Computed values

CdHg2Zn2S5 (Imm2) was studied in revTPSS, where its hole effective mass m$_{h}$* harmonically averaged over directions equals 0.261 mₑ.
Na$_{6}$SiTe (Pmmm, orthorhombic) was studied in PET-MAD-S 1.6 (machine-learned potential), where its formation energy equals -0.3 eV/atom.